Computed values

Compound	Space group	Case	Theory	Defect formation energy at the valence band maximum (q = +2) [eV]	Defect formation energy at the valence band maximum (q = -1) [eV]	Defect formation energy at the valence band maximum (q = -2) [eV]
Y2MgSe4	Fd-3m	Mg vacancy, in the growth that favours it most	r2SCAN+rVV10 with HSE06 band edges	1.71	3.05	3.62